{"formula": "chalcopyrite ZGP", "sg": "I-42d", "case": "Ru_Zn, 1 out of 8", "experimental value": "undoped ZnGeP2 (I-42d): band gap 2.2 eV", "xc": "hybrid DFT (HSE06)", "computed widest gap near the Fermi level [eV]": 0.613, "computed gap between filled and empty levels [eV]": 0.000}
{"formula": "cubic magnesium telluride", "sg": "F-43m", "experimental value": "band gap 3.4 eV (zincblende, direct, low temperature)", "xc": "PBEsol+D3(BJ)", "computed widest gap near the Fermi level [eV]": 2.512, "computed gap between filled and empty levels [eV]": 2.512}
{"formula": "KTaO3", "sg": "Pm-3m", "experimental value": "band gap 3.4 eV", "xc": "DD-r2SCANH", "computed widest gap near the Fermi level [eV]": 4.205, "computed gap between filled and empty levels [eV]": 4.205}
{"formula": "tetragonal zirconium orthosilicate", "sg": "I4_1/amd", "case": "Sb_Zr, 1 out of 8", "experimental value": "undoped ZrSiO4 (body-centred tetragonal, I41/amd): band gap 6.5 eV (approximate)", "xc": "GW (G0W0 from r2SCAN)", "computed widest gap near the Fermi level [eV]": 2.510, "computed gap between filled and empty levels [eV]": 1.859}